Simulation summary

## OH-terminated a-SiO₂, 4.1 OH/nm², etch step (*O)SiF3 + HF(g) + HF(g) → *OH + HF(g) + SiF4(g) (HF breaking the last Si-O back bond, with a second HF as the proton's relay; once the site has reacted with 1 HF), site with one Si atom initially bonded to three F (1.56, 1.57, 1.57 Å) and one O (1.59 Å), 1.45 nm² surface cell
ωB97M-V//r²SCAN+rVV10 results
remark: not checked against measurements; one patch of a glass that a learned potential made; one site of one small amorphous model; the surface is metastable, as it has a lower form
E_coads of both molecules before reaction (negative if bound): -1.16 eV
reaction energy from the separated reactants to the separated products: -0.12 eV
reaction energy to the adsorbed products, referenced to the separated reactants, excluding desorption: -0.99 eV
E_des of both gaseous products: 0.87 eV